Calculated properties

| crystal | case | functional | result |
|---|---|---|---|
| the fourth transition state in the aqueous cleavage of the Si-O bond of Si(OSiH3)3-OH (a cluster model of SiO2) by water (helped by NH3) | 3 further explicit waters, etchant at 1 mol/L, associative path; at this point: Si-O breaks | ωB97M-V/SMD//B3LYP-D4 | Wiberg bond index (WBI) for the Si-O bond to the departing group 0.22; IAO-derived charge of the silicon center 1.88 e; net atomic charge of the leaving O from IAO population analysis -0.71 e |
| fourth transition state in the aqueous cleavage of the Si-O bond of SiF3-OHf(OH)3 (a cluster model of a silicate of Hf) by HF | 3 further explicit waters, etchant at 1 mol/L, associative path; at this point: H transfer | ωB97M-V/SMD//B3LYP-D4 | Wiberg bond index (WBI) for the Si-O bond to the departing group 0.46; IAO-derived charge of the silicon center 1.98 e; net atomic charge of the leaving O from IAO population analysis -0.82 e |
| first intermediate in the aqueous cleavage of the Si-O bond of Si(OSiH3)2(O⁻)-OSiH3 (a cluster model of SiO2 in an alkali) by acid hydrolysis with H3O⁺ | 3 further explicit waters, etchant at 1 mol/L, associative path; at this point: adduct | ωB97M-V/SMD//B3LYP-D4 | Wiberg bond index (WBI) for the Si-O bond to the departing group 0.68; IAO-derived charge of the silicon center 1.87 e; net atomic charge of the leaving O from IAO population analysis -1.02 e |
| second transition state in the aqueous cleavage of the Si-O bond of Si(CH3)2(OH)-OSi(OH)3 (a cluster model of a low-k organosilicate) by HO2⁻ (keeping its O-O bond) | 3 further explicit waters, etchant at 1 mol/L, associative path; at this point: Si-O breaks | ωB97M-V/SMD//B3LYP-D4 | Wiberg bond index (WBI) for the Si-O bond to the departing group 0.17; IAO-derived charge of the silicon center 1.67 e; net atomic charge of the leaving O from IAO population analysis -1.04 e |
| third intermediate, HF$_{2}$⁻(aq) cleavage of Si-O in Si(OSiH$_{3}$)F$_{2}$-OSiH$_{3}$ (cluster model of SiO$_{2}$) | no further explicit waters, etchant at 1 mol/L, associative path; at this point: adduct | ωB97M-V/SMD//B3LYP-D4 | Wiberg bond index (WBI) for the Si-O bond to the departing group 0.29; IAO-derived charge of the silicon center 1.98 e; net atomic charge of the leaving O from IAO population analysis -0.81 e |
| first intermediate in the aqueous cleavage of the Si-O bond of Si(OSiH3)(OH)2-OH (a cluster model of SiO2) by HF with H3PO4 | 3 further explicit waters, etchant at 1 mol/L, its parts already together, associative path; at this point: adduct | ωB97M-V/SMD//B3LYP-D4 | Wiberg bond index (WBI) for the Si-O bond to the departing group 0.65; IAO-derived charge of the silicon center 1.91 e; net atomic charge of the leaving O from IAO population analysis -0.85 e; Wiberg bond index of the newly formed Si–F bond 0.47 |
| first Si-O hydrolysis transition state (SiO$_{2}$ cluster model Si(OSiH$_{3}$)(OH)$_{2}$-OSiH$_{3}$, aqueous) | 6 further explicit waters, in pure water, associative path; at this point: Si-O forms and H transfer | ωB97M-V/SMD//B3LYP-D4 | Wiberg bond index (WBI) for the Si-O bond to the departing group 0.58; IAO-derived charge of the silicon center 1.86 e; net atomic charge of the leaving O from IAO population analysis -1.04 e; Wiberg bond index (WBI) for the incipient Si–O bond 0.43 |
| second activated complex formed when an aqueous HF$_{2}$⁻ ion cleaves the silicon–oxygen bond of the SiO$_{2}$ model compound SiF$_{3}$-OSiH$_{3}$ | 1 further explicit water, etchant at 1 mol/L, associative path; at this point: Si-O forms | ωB97M-V/SMD//B3LYP-D4 | Wiberg bond index (WBI) for the Si-O bond to the departing group 0.61; IAO-derived charge of the silicon center 2.04 e; net atomic charge of the leaving O from IAO population analysis -0.98 e; Wiberg bond index (WBI) for the incipient Si–O bond 0.05 |
| 1st intermediate of aq. Si-O cleavage by H$_{3}$PO$_{4}$ (SiF$_{3}$-OSiH$_{3}$, cluster model for SiO$_{2}$) | no further explicit waters, etchant at 1 mol/L, associative path; at this point: adduct | ωB97M-V/SMD//B3LYP-D4 | Wiberg bond index (WBI) for the Si-O bond to the departing group 0.67; IAO-derived charge of the silicon center 2.04 e; net atomic charge of the leaving O from IAO population analysis -1.01 e |
| first intermediate in the aqueous cleavage of the Si-O bond of Si(OH)2F-OH by water (helped by H3PO4) | 3 further explicit waters, etchant at 1 mol/L, associative path; at this point: adduct | ωB97M-V/SMD//B3LYP-D4 | Wiberg bond index (WBI) for the Si-O bond to the departing group 0.73; IAO-derived charge of the silicon center 1.94 e; net atomic charge of the leaving O from IAO population analysis -0.92 e |
| third intermediate in the aqueous cleavage of the Si-N bond of Si(NH2)2F-NHSiH3 (a cluster model of silicon nitride) by HF2⁻ with NH4⁺ | 3 further explicit waters, etchant at 1 mol/L, its parts already together, associative path; at this point: adduct | ωB97M-V/SMD//B3LYP-D4 | Wiberg bond index of the newly formed Si–O bond 0.47 |
| the intermediate in the aqueous cleavage of the Si-O bond of Si(OH)2-O in the ring Si(OH)2O(SiH2O)3 (a cluster model of SiO2) by HF with H3PO4 | 3 further explicit waters, etchant at 1 mol/L, its parts already together, associative path; at this point: adduct | ωB97M-V/SMD//B3LYP-D4 | Wiberg bond index (WBI) for the Si-O bond to the departing group 0.51; IAO-derived charge of the silicon center 1.90 e; net atomic charge of the leaving O from IAO population analysis -1.00 e; Wiberg bond index of the newly formed Si–F bond 0.46 |
| the second intermediate in the aqueous cleavage of the Si-O bond of Si(OSiH3)F2-OSiH3 (a cluster model of SiO2) by acid hydrolysis with H3O⁺ | 4 further explicit waters, etchant at 1 mol/L, associative path; at this point: adduct | ωB97M-V/SMD//B3LYP-D4 | Wiberg bond index (WBI) for the Si-O bond to the departing group 0.41; IAO-derived charge of the silicon center 1.99 e; net atomic charge of the leaving O from IAO population analysis -0.85 e |
| first transition state in the aqueous cleavage of the Si-O bond of Si-OH at a corner of the cube Si8O12, whose other corners bear H (a cluster model of SiO2) by acid hydrolysis with H3O⁺ | 3 further explicit waters, etchant at 1 mol/L, associative path; at this point: Si-O forms and 2 H transfers | ωB97M-V/SMD//B3LYP-D4 | Wiberg bond index (WBI) for the Si-O bond to the departing group 0.64; IAO-derived charge of the silicon center 1.93 e; net atomic charge of the leaving O from IAO population analysis -0.73 e; Wiberg bond index (WBI) for the incipient Si–O bond 0.21 |
| intermediate IM2 in the attack of H$_{3}$PO$_{4}$ on Si(OSiH$_{3}$)(OH)$_{2}$-OSiH$_{3}$ (a molecular model of SiO$_{2}$) leading to Si–O cleavage in water | 4 further explicit waters, etchant at 1 mol/L, associative path; at this point: adduct | ωB97M-V/SMD//B3LYP-D4 | Wiberg bond index (WBI) for the Si-O bond to the departing group 0.36; IAO-derived charge of the silicon center 1.88 e; net atomic charge of the leaving O from IAO population analysis -0.85 e |
| the second transition state in the aqueous cleavage of the Si-O bond of Si(C6H5)(OH)2-OSiH3 (a cluster model of a low-k film or a silane's monolayer) by HF with H3O⁺ | 3 further explicit waters, etchant at 1 mol/L, its parts already together, associative path; at this point: H transfer | ωB97M-V/SMD//B3LYP-D4 | Wiberg bond index (WBI) for the Si-O bond to the departing group 0.45; IAO-derived charge of the silicon center 1.83 e; net atomic charge of the leaving O from IAO population analysis -0.93 e |
| third transition state in the aqueous cleavage of the Si-O bond of Si(OSiH3)2(OH)-OSiH3 (a cluster model of SiO2) by HF with HCl | 3 further explicit waters, etchant at 1 mol/L, its parts already together, associative path; at this point: H transfer | ωB97M-V/SMD//B3LYP-D4 | Wiberg bond index (WBI) for the Si-O bond to the departing group 0.46 |
| second reaction intermediate of aqueous-phase cleavage of Si(OH)$_{3}$-OSi(OH)$_{2}$F, a SiO$_{2}$ cluster model, at the Si-O bond by HF accompanied by H$_{3}$O⁺ | 3 further explicit waters, etchant at 1 mol/L, its parts already together, associative path; at this point: adduct | ωB97M-V/SMD//B3LYP-D4 | Wiberg bond index (WBI) for the Si-O bond to the departing group 0.34; IAO-derived charge of the silicon center 1.96 e; net atomic charge of the leaving O from IAO population analysis -0.86 e; Wiberg bond index of the newly formed Si–F bond 0.55 |
| second activated complex formed when an aqueous OH⁻ ion cleaves the silicon–oxygen bond of the SiO$_{2}$ model compound Si(OH)$_{2}$F-OSiH$_{3}$ | 4 further explicit waters, etchant at 1 mol/L, associative path; at this point: Si-O breaks | ωB97M-V/SMD//B3LYP-D4 | Wiberg bond index (WBI) for the Si-O bond to the departing group 0.19; IAO-derived charge of the silicon center 1.95 e; net atomic charge of the leaving O from IAO population analysis -1.05 e |
| third intermediate in the aqueous cleavage of the Si-O bond of SiF3-OSn(OH)3 (a cluster model of a silicate of Sn) by water (helped by H3PO4) | 3 further explicit waters, etchant at 1 mol/L, associative path; at this point: adduct | ωB97M-V/SMD//B3LYP-D4 | Wiberg bond index (WBI) for the Si-O bond to the departing group 0.60; IAO-derived charge of the silicon center 2.01 e; net atomic charge of the leaving O from IAO population analysis -0.85 e |
| the first intermediate in the aqueous cleavage of the Si-O bond of SiF3-OTi(OH)3 (a cluster model of a silicate of Ti) by acid hydrolysis with H3O⁺ | 3 further explicit waters, etchant at 1 mol/L, associative path; at this point: adduct | ωB97M-V/SMD//B3LYP-D4 | Wiberg bond index (WBI) for the Si-O bond to the departing group 0.73; IAO-derived charge of the silicon center 2.04 e; net atomic charge of the leaving O from IAO population analysis -0.86 e |
| second transition state in the aqueous cleavage of the Si-O bond of Si(NH2)(OH)2-OSiH3 (a cluster model of silicon oxynitride) by OH⁻ with N(CH3)4⁺ | 3 further explicit waters, etchant at 1 mol/L, its parts already together, associative path; at this point: H transfer | ωB97M-V/SMD//B3LYP-D4 | Wiberg bond index (WBI) for the Si-O bond to the departing group 0.53; IAO-derived charge of the silicon center 1.82 e; net atomic charge of the leaving O from IAO population analysis -1.04 e |
| the first intermediate in the aqueous cleavage of the Si-O bond of Si(OH)3-OH by water | 6 further explicit waters, in pure water, associative path; at this point: adduct | ωB97M-V/SMD//B3LYP-D4 | Wiberg bond index (WBI) for the Si-O bond to the departing group 0.57; IAO-derived charge of the silicon center 1.87 e; net atomic charge of the leaving O from IAO population analysis -0.92 e |
| second transition state in the aqueous cleavage of the Si-O bond of SiF3-OZr(OH)3 (a cluster model of a silicate of Zr) by HF with H3O⁺ | 3 further explicit waters, etchant at 1 mol/L, its parts already together, associative path; at this point: H transfer | ωB97M-V/SMD//B3LYP-D4 | Wiberg bond index (WBI) for the Si-O bond to the departing group 0.66; IAO-derived charge of the silicon center 2.05 e; net atomic charge of the leaving O from IAO population analysis -0.89 e |
| second intermediate in the aqueous cleavage of the Si-O bond of Si-OH at a corner of the cage Si4O6, whose other corners bear H (a cluster model of SiO2) by acid hydrolysis with H3O⁺ | 3 further explicit waters, etchant at 1 mol/L, associative path; at this point: adduct | ωB97M-V/SMD//B3LYP-D4 | Wiberg bond index (WBI) for the Si-O bond to the departing group 0.41; IAO-derived charge of the silicon center 1.89 e; net atomic charge of the leaving O from IAO population analysis -0.69 e |
| first transition state in the aqueous cleavage of the Si-O bond of SiF-O at a bridgehead of the cage Si(OSiH2O)3SiH (a cluster model of SiO2) by HF | 3 further explicit waters, etchant at 1 mol/L, associative path; at this point: Si-F forms and H transfer | ωB97M-V/SMD//B3LYP-D4 | Wiberg bond index (WBI) for the Si-O bond to the departing group 0.71; IAO-derived charge of the silicon center 1.97 e; net atomic charge of the leaving O from IAO population analysis -1.01 e; Wiberg bond index (WBI) for the incipient Si–F bond 0.19 |
| first transition state in the aqueous cleavage of the Si-O bond of SiF3-OSi(OH)3 (a cluster model of SiO2) by water (helped by acetic acid) | 3 further explicit waters, etchant at 1 mol/L, associative path; at this point: Si-O forms | ωB97M-V/SMD//B3LYP-D4 | Wiberg bond index (WBI) for the Si-O bond to the departing group 0.76; IAO-derived charge of the silicon center 2.08 e; net atomic charge of the leaving O from IAO population analysis -1.02 e; Wiberg bond index (WBI) for the incipient Si–O bond 0.23 |
| 1st TS of Si-O scission in SiO$_{2}$ wet etching (etchant HF, water solvent, cluster model Si(OH)$_{3}$-OSi(OH)$_{2}$F) | 3 further explicit waters, etchant at 1 mol/L, associative path; at this point: Si-F forms and 2 H transfers | ωB97M-V/SMD//B3LYP-D4 | Wiberg bond index (WBI) for the Si-O bond to the departing group 0.62; IAO-derived charge of the silicon center 1.91 e; net atomic charge of the leaving O from IAO population analysis -1.03 e; Wiberg bond index (WBI) for the incipient Si–F bond 0.23 |
| the first transition state in the aqueous cleavage of the Si-O bond of Si(OH)F2-OSiH3 (a cluster model of SiO2) by HF | 1 further explicit water, etchant at 1 mol/L, associative path; at this point: Si-F forms and H transfer | ωB97M-V/SMD//B3LYP-D4 | Wiberg bond index (WBI) for the Si-O bond to the departing group 0.73; IAO-derived charge of the silicon center 2.02 e; net atomic charge of the leaving O from IAO population analysis -1.02 e; Wiberg bond index (WBI) for the incipient Si–F bond 0.25 |
| first intermediate in the aqueous cleavage of the Si-O bond of SiF3-OGa(OH)2(H2O) (a cluster model of a silicate of Ga) by HF2⁻ | 3 further explicit waters, etchant at 1 mol/L, associative path; at this point: adduct | ωB97M-V/SMD//B3LYP-D4 | Wiberg bond index (WBI) for the Si-O bond to the departing group 0.77; IAO-derived charge of the silicon center 2.03 e; net atomic charge of the leaving O from IAO population analysis -1.02 e |